DFT (r2SCAN) predicts that CuPS in P2_13, No. 198 has a net magnetic moment μ of 0.00 μB/atom.

r²SCAN+D4 predicts that TbGeSe3 in P2_1/c, No. 14 (remark: 4f moments left out) has a net magnetic moment μ of 0.00 μB/atom.

DFT (r2SCAN) gives calcium telluride in P6_3/mmc, No. 194 a net magnetic moment μ of 0.00 μB/atom.

DFT (r2SCAN) predicts that Zr2GeAs in Cmcm, No. 63 has a net magnetic moment μ of 0.00 μB/atom.

DFT (r2SCAN) gives Ba2MgO2I2 in I4/mmm, No. 139 a net magnetic moment μ of 0.00 μB/atom.

DFT (r2SCAN) gives Zr3AlSi5 in Cmcm a net magnetic moment μ of 0.00 μB/atom.

DFT (r2SCAN) gives lithium zirconate in Fddd, No. 70 a net magnetic moment μ of 0.00 μB/atom.

DFT (r2SCAN) gives gadolinium pyrosilicate in P-1, No. 2 (remark: the magnetic order is undecided) a net magnetic moment μ of 0.00 μB/atom.

r²SCAN+rVV10 predicts that zinc metasilicate in Pnma, No. 62 has a net magnetic moment μ of 0.00 μB/atom.

DFT (r2SCAN) predicts that Tl3Al5O12 in Ia-3d, No. 230 has a net magnetic moment μ of 0.00 μB/atom.

hybrid DFT (HSE06) gives lithium bismuthate in R-3, No. 148 a net magnetic moment μ of 0.00 μB/atom.

DFT (r2SCAN) gives CeMgZr3N6 in P21/m a net magnetic moment μ of 0.00 μB/atom.

DFT-PBEsol predicts that Ta3Re in Fm-3m, No. 225 has a net magnetic moment μ of 0.00 μB/atom.

r²SCAN+rVV10 predicts that InGeAsO6 in P321 has a net magnetic moment μ of 0.00 μB/atom.

r²SCAN+rVV10 gives MgHg2Cd8TcS12 in P1, No. 1 a net magnetic moment μ of 0.00 μB/atom.

r²SCAN+U gives Li3Mg5Ti14Si2O32 in P1 a net magnetic moment μ of 0.02 μB/atom.